Calculated properties

Q: What does r²SCAN give for YAgSb2 (P4/nmm)?
A: The formation enthalpy is -0.70 eV atom⁻¹.

Q: What does r²SCAN give for cubic intermetallic Sc4ZnGa12 (Im-3m, No. 229)?
A: The formation enthalpy is -0.41 eV atom⁻¹.

Q: What does r²SCAN give for monoclinic lanthanum nickel phosphide (La2NiP) (P21/m, No. 11)?
A: The formation enthalpy is -0.94 eV atom⁻¹.

Task: estimate the r²SCAN result for HoTaN2 (P63/mmc).
Answer: formation enthalpy -1.70 eV atom⁻¹

Q: What does HSE06+D3 give for trigonal ordered MoTe0.5Se1.5 (P3m1, No. 156)?
A: The formation enthalpy is -0.64 eV atom⁻¹.

Task: estimate the r²SCAN result for tetragonal intermetallic PaCu2Ga2 (I4/mmm, No. 139).
Answer: formation enthalpy -0.30 eV atom⁻¹

Q: What does r²SCANh give for tetragonal Fe2Ba2OS2F2 (I4/mmm, No. 139)?
A: The formation enthalpy is -2.48 eV atom⁻¹.

Q: What does r²SCAN give for YTa3C4 (R-3m)?
A: The formation enthalpy is -0.67 eV atom⁻¹.